{"compound": "polar orthorhombic (Pca21) ZrO2 with Ca on 3.12% of the cation sites, compensating vacancies on 1.56% of the O sites and uncompensated vacancies on 3.12% of the O sites", "system": "stress-free, one quasi-random Zr31CaO61 cell", "method": "r2SCAN", "remark": "not checked against measurements", "BH [GPa]": 197, "Hill-averaged shear modulus [GPa]": 94}
{"compound": "gaseous W(N2)", "system": "name: (dinitrogen)tungsten", "method": "B2GP-PLYP-D3(BJ)//ωB97X-D3(BJ)", "remark": "a ground state's spin is unsure", "electronic energy difference E(septet) − E(quintet) [eV]": 0.21}
{"compound": "aqueous cleavage of the In-O bond of In(OH)2(H2O)-OGa(OH)2(H2O) (a cluster model of an oxide of In, Ga, Zn or Sn, such as IGZO or ITO) by F⁻", "system": "3 additional explicit waters, etchant concentration 1 mol/L, via initial coordination of the entering group to the metal", "method": "r2SCAN-D4/SMD//B3LYP-D4", "remark": "this method missed its lab check; the change with temperature is unreliable; the metal has fewer neighbors than in many solids, so may react far more easily than its film; the metal may hold too few waters; ωB97M-V's barriers on metals are below measured ones; forms with a further bridge, which can be much lower, were left out", "log10 of the Eyring rate constant per bond (s⁻¹) at 80 °C and 1 M etchant": 8.6}
{"compound": "polar orthorhombic (Pca21) ZrO2 with In on 6.25% of the cation sites and Ta on 6.25% of the cation sites", "system": "stress-free, one quasi-random Zr28In2Ta2O64 cell, single domain, axis 1 the long one and 3 along the polarization as counted from fluorite", "method": "LDA", "remark": "not checked against measurements", "elastic stiffness coefficient c11 (Voigt notation) [GPa]": 386, "elastic stiffness coefficient c22 (Voigt notation) [GPa]": 387, "elastic stiffness coefficient c33 (Voigt notation) [GPa]": 368, "elastic stiffness coefficient c23 (Voigt notation) [GPa]": 133, "elastic stiffness coefficient c13 (Voigt notation) [GPa]": 122, "elastic stiffness coefficient c12 (Voigt notation) [GPa]": 161}
{"compound": "a Si dangling bond (backed by three C) near the interface of SiO2 on the polar faces of 4H-SiC (model 3)", "system": "0.6 Å into the 4H-SiC from interface 1, the Si face, (0001), of 4H-SiC against SiO2, total charge 0, reaction: Si• + H2 → Si-H + H", "method": "r2SCAN + transition-state theory with a kT/h prefactor", "remark": "one path at one site in one model; the released atom ends up bonded, not free; the reactants have a lower arrangement; the same calculation in HSE06 missed its lab check", "log₁₀ of the forward reaction rate (s⁻¹) including zero-point energy at 125 °C": 9.3, "log₁₀ of the forward reaction rate (s⁻¹) including zero-point energy at 400 °C": 11.0}
{"compound": "gas-phase reaction e + InO(OH) → OH⁺ + InO + 2e", "method": "B2GP-PLYP-D3(BJ)//ωB97X-D3(BJ)", "remark": "not checked against measurements", "thermochemical threshold at 0 K [eV]": 16.02}
{"compound": "w-Ga0.67Sc0.33N(0001) capacitor (Al(111) electrodes, shorted, V = 0)", "system": "8 cation planes thick, ordered alloy with zigzag chains of the rarer cation, fcc Al strained to fit the film, single domain", "method": "RPBE on r2SCAN+rVV10 geometries", "remark": "the same calculation in HSE06 missed its lab check; an electrode reconstructed; an interface reacted", "electron barrier Φe at the interface with negative bound polarization charge [eV]": 1.05, "Schottky barrier for electrons ΦBn (P toward the contact) [eV]": 1.29, "Schottky barrier for holes ΦBp (P away from the contact) [eV]": 2.13, "hole barrier height for polarization directed toward the interface [eV]": 1.88}
{"compound": "monoclinic (P21/c) HfO2 with Y on 6.25% of the cation sites and compensating vacancies on 1.56% of the O sites", "system": "clamped to the polar phase's (001) plane at +1% biaxial strain, in its own lowest orientation, one quasi-random Hf30Y2O63 cell", "method": "PBEsol", "remark": "not checked against measurements", "computed VBM–CBM gap (counting any defect levels) [eV]": 3.63}
{"compound": "polar orthorhombic (Pca21) Hf0.5Zr0.5O2 with Mg on 3.12% of the cation sites and compensating vacancies on 1.56% of the O sites", "system": "(001) film at +2% biaxial strain, one quasi-random Zr16Hf15MgO63 cell", "method": "LDA", "remark": "not checked against measurements", "direction-averaged clamped-strain static permittivity": 24.7, "clamped out-of-plane dielectric constant of the film (static)": 25.1, "direction-averaged optical permittivity": 5.25, "static relative permittivity εr along the long axis a at constant strain": 21.2, "low-frequency dielectric constant along [010], clamped cell": 27.6, "polar-axis (c) static dielectric constant, strain-clamped": 25.1}
{"compound": "wurtzite aluminium nitride", "system": "point defect H(N), q = -2, H relaxed off-site to a vacancy–interstitial-like geometry, no electron–phonon scattering, defect density 1e20 cm⁻³, isotropic average", "method": "r2SCAN + T-matrix and Boltzmann transport", "remark": "this method missed its lab check on dopants that give free carriers; the defect's scattering is probably a little low; its structure depends on the supercell's size", "phonon thermal conductivity at 300 K with defect-induced force-constant changes but no mass difference [W/mK]": 140}
{"compound": "neutral Cl atom interacting with a neutral W atom in vacuum", "system": "lowest-energy electronic state found", "method": "scalar-relativistic r2SCAN", "highest occupied orbital eigenvalue εH at 0.3 Å [eV]": -4.63, "highest occupied orbital eigenvalue εH at 0.35 Å [eV]": -4.64, "highest occupied orbital eigenvalue εH at 0.4 Å [eV]": -4.10, "highest occupied orbital eigenvalue εH at 0.45 Å [eV]": -3.96, "highest occupied orbital eigenvalue εH at 0.5 Å [eV]": -4.07, "highest occupied orbital eigenvalue εH at 0.6 Å [eV]": -4.77}
{"compound": "amorphous In-Ga-Zn oxide (In:Ga:Zn = 1:2:1)", "system": "O atom (bonded to 1 In and 2 Zn at 1.87 to 2.06 Å), defect-free, quenched sample 4", "method": "HSE06 on r2SCAN geometries", "remark": "such values missed their lab check; a learned potential made the glass", "¹⁷O QCC (C_Q) [MHz]": 4.40}
{"compound": "RuCp2 adsorbed on bare InP(110)", "system": "undissociated, 0.68 molecules/nm²", "method": "ωB97M-V//r2SCAN+rVV10", "remark": "the same calculation in r2SCAN+rVV10 missed its lab check", "binding energy to the surface (negative if bound) [eV]": -0.86}
{"compound": "bare TiN(100)", "system": "reaction Ru(EtCp)(dmpd) → C14H19Ru* + H* (by C-H scission, with the H going to the surface's N; Ru(EtCp)(dmpd) = (2,4-dimethylpentadienyl)(ethylcyclopentadienyl)ruthenium), 1.16 nm² cell", "method": "r2SCAN+rVV10", "length of the new H-N bond in the product [Å]": 1.04}
{"compound": "ZrO2:Zn (3.12 cat%) in the monoclinic P21/c phase with compensating V_O on 1.56% of sites", "system": "coherent with the (001) plane of the polar phase at -2% biaxial strain, in its own most stable orientation, one SQS supercell (Zr31ZnO63)", "method": "HSE06 on r2SCAN+rVV10 geometries", "remark": "not checked against measurements", "computed VBM–CBM gap (counting any defect levels) [eV]": 5.26}
{"compound": "thermal ALD of Rh on Rh(111) from Rh(EtCp)(CO)2, then O2", "system": "doses: 10 Pa for 2 s then 100 Pa for 10 s, with 5 s purges", "method": "a mean-field microkinetic model on r2SCAN+rVV10//rev-vdW-DF2 (worse than guessing on published processes)", "remark": "this model missed its lab check; the model has no sink for the precursor's carbon, so any that stays limits growth; no sign that the precursor is stable; the slab's lower magnetic state isn't used", "ALD process window, max. temperature (50–400 °C scanned) [°C]": 400}
{"compound": "the aqueous oxidation of the Si-Ge bond of Si(GeH3)3-GeH3 (a cluster model of SiGe) by HO2⁻", "system": "3 further explicit waters, etchant at 1 mol/L, multistep oxidation", "method": "ωB97M-V/C-PCM//B3LYP-D4", "remark": "this method missed its lab check", "complexation free energy at 25 °C (reactant complex minus separated reactants) [kJ/mol]": 30.1, "Gibbs energy of activation Δ‡G for TS1 measured from the isolated reactants (formation of the Si-O bond, 25 °C) [kJ/mol]": 31.4, "Gibbs free energy of the intermediate (adduct) relative to the separated reactants at 25 °C [kJ/mol]": 10.3, "relative Gibbs energy of TS2 at 25 °C (forming Ge–O, breaking Si–Ge and O–O, separated reactants = 0) [kJ/mol]": 65.3, "Gibbs free energy of the product complex relative to the separated reactants at 25 °C [kJ/mol]": -398.5}
{"compound": "SiH(OH)⁻(g) → SiH(g) + OH⁻(g)", "method": "ωB97M-V//ωB97X-D3(BJ)", "remark": "not checked against measurements", "energy of dissociation at 0 K [eV]": 3.69}
{"compound": "substitutional Ir on the Ta site in amorphous Ta4N", "system": "sample mean, one value per site", "method": "r2SCAN", "remark": "not checked against measurements; a learned potential made the glass", "substitutional defect formation energy (bulk Ir and bulk Ta reservoirs) [eV]": -0.15}
{"compound": "In-Ga-Zn oxide (amorphous, 3:1:1 metal atomic ratio)", "system": "O atom (bonded to 4 In; 2.89 Å from the defect) at an O vacancy holding two H (charge +2; as one H on metal and a hydroxyl; the missing O was bonded to 3 In and 1 Ga; nearest metals Ga at 1.7 Å, In at 2.3 Å, In at 2.6 Å, In at 2.9 Å and In at 3.3 Å)", "method": "LAK on r2SCAN geometries", "remark": "such values missed their lab check; a learned potential made the glass", "¹⁷O QCC (C_Q) [MHz]": 1.83}
{"compound": "monoclinic HfO2(-111) with hydroxyl coverages of 2.3 OH/nm² (terminal) and 2.3 OH/nm² (bridging)", "system": "reaction O-H* + O-MoO2Cl* → (O)2MoO2* + HCl (later ligand exchange; following O-H* + MoO2Cl2 → O-MoO2Cl* + HCl; the grafted Mo is bonded to two O of the surface), 1.31 nm² simulation cell", "method": "r2SCAN+rVV10", "remark": "this method missed its lab check on barriers; a higher saddle may lie on the way; a lower path may exist; the saddle may be that of another motion", "Ea [eV]": 3.13, "reverse barrier from an intermediate [eV]": 0.58}
{"compound": "polar Pca2₁ phase of Hf0.5Zr0.5O2 with 3.12 cat.% Al and 3.12 cat.% Ta", "system": "zero external stress, single Hf15Zr15AlTaO64 SQS cell, concerted ferroelectric switching via tetragonal geometry", "method": "r2SCAN", "remark": "not checked against measurements", "polarisation switching barrier [meV per formula unit]": 45.6, "energy difference between the reversed and initial states at fixed dopant positions [meV per formula unit]": 0.5, "spontaneous polarization Ps (half the switched charge along c) [μC/cm2]": 49.2}
{"compound": "(110) facet of MgF2", "system": "reaction Mg* + 2 F* + SiI4(g) → Mg vacancy + MgFI(g) + SiFI3(g) at a top Mg atom (originally bonded to 5 F), in-plane supercell area: 1.58 nm2", "method": "rev-vdW-DF2//r2SCAN+rVV10", "remark": "r2SCAN+rVV10 missed its lab check on which materials etch", "overall reaction energy, normalised to the number of atoms removed [eV]": 4.74}
{"compound": "NbCl5 adsorbate on the (0001) surface of α-quartz SiO2 with a geminal silanol coverage of 9.7 per nm²", "system": "undissociated, 0.70 molecules/nm²", "method": "r2SCAN+rVV10", "minimum Nb-O distance between adsorbate Nb and surface O [Å]": 2.32, "shortest H-bond distance r(H···Cl), surface O-H donor [Å]": 2.19, "maximum adsorption-induced Nb–Cl bond length change [Å]": 0.072}